Simulation summary

When C12H16NiO2Se8 in P-1, No. 2 (lattice fixed to that of C12H16NiO2S8) is calculated with r2SCAN+D3(BJ) (remark: doubtful), the hole mass (harmonic mean over directions) is 1.873 m_e.